1. Au4Br3Cl (space group Cmm2): HSE06 theoretical band gap Eg 2.6 eV
2. tetragonal Ti₂Tl₃F₁₁ (space group No. 139): r2SCAN average volume per atom 18 Å3/atom
3. α-Bi2O3 (space group P21/c): r2SCAN density 9.27 g/cc, energy relative to the most stable decomposition products -51 meV atom⁻¹, atomisation energy per atom 3.90 eV/atom; vs measured: density 9.371 g/cm³ (α (bismite), 298 K, X-ray density), cohesive energy 3.61 eV per atom (heats of formation)
4. monoclinic VNbCrO₆ (space group No. 7): HSE06 maximum on-site magnetic moment 2.42 μB, Js 0.49 T, energy gain of the FM state over the most stable alternative spin configuration 3 meV per magnetic atom